DFT results

amorphous HfO2 with 6.7 OH per nm², reaction O-H* + HfCp(OMe)3 → O-Hf(C5H5)(OMe)2* + MeOH (HfCp(OMe)3 = (cyclopentadienyl)trimethoxohafnium) at a full inhibitor layer of (dimethylamino)trimethylsilane (bound by SiMe3(NMe2) + H* → SiC3H9* + C2H7N; 2.5 per nm²), 1.19 nm² cell; r²SCAN+rVV10 (remark: one patch of a glass that a learned potential made); Bader charge of the reacting H atom at the transition state: 0.64 e; Bader charge of the reacting Hf atom at the transition state: 2.53 e